DFT-r2SCAN gives TaO2 (Pbca) a reflectance (450 nm) of 25 %, a reflectance (550 nm) of 36 %, a reflectance (633 nm) of 45 % and a reflectance (650 nm) of 45 %.
r2SCAN+rVV10 gives Pt3GaO8 (R-3m) a reflectance (450 nm) of 24 %, a reflectance (550 nm) of 20 %, a reflectance (633 nm) of 18 % and a reflectance (650 nm) of 17 %.
DFT-r2SCAN gives BaZnGe (P-6m2) a reflectance (450 nm) of 38 %, a reflectance (550 nm) of 32 %, a reflectance (633 nm) of 48 % and a reflectance (650 nm) of 51 %.
DFT-r2SCAN predicts that Y2GeSi2 (Immm) has a reflectance (450 nm) of 56 %, a reflectance (550 nm) of 58 %, a reflectance (633 nm) of 57 % and a reflectance (650 nm) of 57 %.
DFT-r2SCAN predicts that TiMnAl2 (P4/mmm) has a reflectance (450 nm) of 46 %, a reflectance (550 nm) of 50 %, a reflectance (633 nm) of 51 % and a reflectance (650 nm) of 52 %.
DFT-r2SCAN predicts that Zr2CoAl3 (P63/mmc) has a reflectance (450 nm) of 50 %, a reflectance (550 nm) of 53 %, a reflectance (633 nm) of 52 % and a reflectance (650 nm) of 52 %.
DFT-r2SCAN predicts that Sr2Pd3Al5 (Ibam) has a reflectance (450 nm) of 45 %, a reflectance (550 nm) of 62 %, a reflectance (633 nm) of 70 % and a reflectance (650 nm) of 71 %.
r2SCAN+rVV10 predicts that Sn3AsTe2 (I4/mmm) has a reflectance (450 nm) of 71 %, a reflectance (550 nm) of 74 %, a reflectance (633 nm) of 75 % and a reflectance (650 nm) of 75 %.
DFT-r2SCAN gives La2RhZn (P2/m) a reflectance (450 nm) of 53 %, a reflectance (550 nm) of 56 %, a reflectance (633 nm) of 53 % and a reflectance (650 nm) of 53 %.
r2SCAN+rVV10 predicts that C (Fmmm) has a reflectance (450 nm) of 23 %, a reflectance (550 nm) of 24 %, a reflectance (633 nm) of 25 % and a reflectance (650 nm) of 25 %.
DFT-r2SCAN gives Sr3Mg2Au4 (C2/m) a reflectance (450 nm) of 59 %, a reflectance (550 nm) of 68 %, a reflectance (633 nm) of 65 % and a reflectance (650 nm) of 65 %.
DFT-r2SCAN predicts that Ca5Pt2Sn (I4/mcm) has a reflectance (450 nm) of 49 %, a reflectance (550 nm) of 49 %, a reflectance (633 nm) of 53 % and a reflectance (650 nm) of 52 %.